Computed values

CaLaPt₂ (Fm3̄m) / r²SCAN / spectral reflectance R(λ) at 450 nm 43 % / spectral reflectance R(λ) at 550 nm 53 % / spectral reflectance R(λ) at 633 nm 53 % / spectral reflectance R(λ) at 650 nm 53 %
ordered AgIn₀.₅Ga₁.₅ (R3̄m) / r²SCAN / spectral reflectance R(λ) at 450 nm 84 % / spectral reflectance R(λ) at 550 nm 83 % / spectral reflectance R(λ) at 633 nm 83 % / spectral reflectance R(λ) at 650 nm 84 %
Mg3Cu13 (P4mm) / r²SCAN / spectral reflectance R(λ) at 450 nm 46 % / spectral reflectance R(λ) at 550 nm 71 % / spectral reflectance R(λ) at 633 nm 85 % / spectral reflectance R(λ) at 650 nm 87 %
Mg₂CuIn₂ (Ibam) / r²SCAN / spectral reflectance R(λ) at 450 nm 84 % / spectral reflectance R(λ) at 550 nm 85 % / spectral reflectance R(λ) at 633 nm 85 % / spectral reflectance R(λ) at 650 nm 84 %
BaPd2Si2 (C2/c) / r²SCAN / spectral reflectance R(λ) at 450 nm 40 % / spectral reflectance R(λ) at 550 nm 49 % / spectral reflectance R(λ) at 633 nm 49 % / spectral reflectance R(λ) at 650 nm 48 %
Y2SnSe (R-3m) / r2SCAN+rVV10 / spectral reflectance R(λ) at 450 nm 37 % / spectral reflectance R(λ) at 550 nm 40 % / spectral reflectance R(λ) at 633 nm 40 % / spectral reflectance R(λ) at 650 nm 39 %
Mg2FeRh4Sn (P4/mmm) / r²SCAN / spectral reflectance R(λ) at 450 nm 56 % / spectral reflectance R(λ) at 550 nm 54 % / spectral reflectance R(λ) at 633 nm 53 % / spectral reflectance R(λ) at 650 nm 53 %
Ni₂CoS₆ (C2/m) / r2SCAN+rVV10 / spectral reflectance R(λ) at 450 nm 48 % / spectral reflectance R(λ) at 550 nm 47 % / spectral reflectance R(λ) at 633 nm 48 % / spectral reflectance R(λ) at 650 nm 49 %
Tl2RhF8 (C2/m) / r²SCAN / spectral reflectance R(λ) at 450 nm 11 % / spectral reflectance R(λ) at 550 nm 15 % / spectral reflectance R(λ) at 633 nm 15 % / spectral reflectance R(λ) at 650 nm 15 %
Y₂ZnGa₃ (Imm2) / r²SCAN / spectral reflectance R(λ) at 450 nm 48 % / spectral reflectance R(λ) at 550 nm 46 % / spectral reflectance R(λ) at 633 nm 47 % / spectral reflectance R(λ) at 650 nm 49 %
Ta4NbRu (P4/mmm) / r²SCAN / spectral reflectance R(λ) at 450 nm 53 % / spectral reflectance R(λ) at 550 nm 58 % / spectral reflectance R(λ) at 633 nm 62 % / spectral reflectance R(λ) at 650 nm 62 %
Nb₁₂Pd₃In (Pmmm) / r²SCAN / spectral reflectance R(λ) at 450 nm 65 % / spectral reflectance R(λ) at 550 nm 65 % / spectral reflectance R(λ) at 633 nm 65 % / spectral reflectance R(λ) at 650 nm 66 %
La₃Ir₃Ga₂ (Cmcm) / r²SCAN / spectral reflectance R(λ) at 450 nm 51 % / spectral reflectance R(λ) at 550 nm 52 % / spectral reflectance R(λ) at 633 nm 51 % / spectral reflectance R(λ) at 650 nm 51 %
SrTaGe₃ (P6₃/mmc) / r²SCAN / spectral reflectance R(λ) at 450 nm 49 % / spectral reflectance R(λ) at 550 nm 52 % / spectral reflectance R(λ) at 633 nm 53 % / spectral reflectance R(λ) at 650 nm 53 %
TiVMo₁₄ (Cmmm) / r²SCAN / spectral reflectance R(λ) at 450 nm 58 % / spectral reflectance R(λ) at 550 nm 60 % / spectral reflectance R(λ) at 633 nm 61 % / spectral reflectance R(λ) at 650 nm 62 %
Sr₂Cu₇Al₁₂ (P3̄) / r²SCAN / spectral reflectance R(λ) at 450 nm 64 % / spectral reflectance R(λ) at 550 nm 66 % / spectral reflectance R(λ) at 633 nm 65 % / spectral reflectance R(λ) at 650 nm 65 %